Calculated properties

With r²SCAN, we obtain for As₃PRh₄Ta₄ (Pm) an avg. 1NN shell distance (Ta site) of 2.896 Å.